Calculated properties

compound  space group  method  energy difference E(lowest other structure found) − E(crystal) with both relaxed by an ML potential instead of DFT [meV per atom]
BaZr4N5  C2/m  a learned potential  -111
N3Nb2  P-4m2, no. 115  a learned potential  -30